adsorbate-free Cu(111) surface, ordered monolayer of the thiol C2H6S (R-SH → RS* + ½ H2, R = ethyl) by optB88-vdW on rev-vdW-DF2 geometries (remark: this kind of calculation missed its lab check; without the metal adatoms that real thiolates bind) → packing density with the lowest energy per molecule (out of 3.64, 4.55 and 5.21) 4.55 molecules/nm²
amorphous SiO$_2$ surface at a coverage of 4.1 OH per nm², O atom (in a molecule with no bond to the surface; bonded to H and O; donating an H bond to O; one of 2 alike) of intact adsorbed H2O2, coverage 0.69 per nm² by HSE06 ΔSCF on r2SCAN+rVV10 geometries (remark: not checked against measurements; one small patch, and a learned potential made the glass; the surface is metastable, as it has a lower form; less sure, as electrons probably drifted into a level that the hole pulls down) → core-level O 1s binding-energy shift (relative to O bonded to H and O in gaseous H2O2) -0.78 eV
oxygen-deficient, strontium-doped HfO$_2$ in the tetragonal P42/nmc structure (compensating vacancies on 3.12% of O sites, dopants on 6.25% of cation sites and filling one by one the adjacent cation layers stacked along b of the polar cell), stress-free, Hf30Sr2O62 cell by r2SCAN+rVV10 (remark: the tetragonal cell is distorted, and is tetragonal only on average) → volume per cation site 33.34 Å³
gas-phase dissociative electron attachment e⁻ + CH2=CMeCOOMe → CH3OCO + CH3CCH2⁻, parent molecule: methyl methacrylate by r2SCAN-D4//ωB97X-D3(BJ) (remark: not checked against measurements) → thermochemical threshold energy at 0 K 3.61 eV
the gas-phase dissociative electron attachment e⁻ + Hnacnac → CH3NHC(CH2)CHC(CH3)NCH3 + H⁻, parent molecule: N,N'-dimethyl-2,4-pentanediimine (enamine) by PBE0-D3(BJ)//ωB97X-D3(BJ) (remark: not checked against measurements) → thermochemical threshold energy at 0 K 2.99 eV
CH$_2$ on Co(0001) by rev-vdW-DF2 → shortest bond from adsorbate C to surface Co 1.94 Å, shortest bond from adsorbate H to surface Co 1.74 Å, longest C-H bond length within the adsorbate 1.17 Å
Si–Ca pair (neutral atoms, isolated), lowest electronic state found, classical scattering by the repulsive part of the potential, by centre-of-mass energy by scalar-relativistic PBE0 (remark: not checked against measurements) → momentum-transfer cross section (at 100 eV) 3.34 Å², momentum-transfer cross section (at 300 eV) 1.85 Å², momentum-transfer cross section (at 1000 eV) 0.791 Å², momentum-transfer cross section (at 3000 eV) 0.343 Å²
W(110) (clean surface), reaction Ru(tmm)(CO)3 → C7H5O3Ru* + H* (by C-H scission; Ru(tmm)(CO)3 = tricarbonyl(trimethylenemethane)ruthenium) at a full inhibitor layer of trimethoxy(propyl)silane (bound by Si(nPr)(OMe)3 → SiC5H13O2* + CH2O* + ½ H2; 2.0 per nm²), less one molecule per cell,, 1.48 nm² cell by optB88-vdW//r2SCAN+rVV10 (remark: not checked against measurements; the reference layer relaxed to a lower form) → transition-state energy (relative to the separated reactants) -3.60 eV, activation barrier (from the adsorbed state) 0.26 eV, shift of the transition-state energy by the inhibitor (inhibited less uninhibited surface, each at its best site) 0.98 eV, reaction energy (from the separated reactants to the adsorbed products) -4.42 eV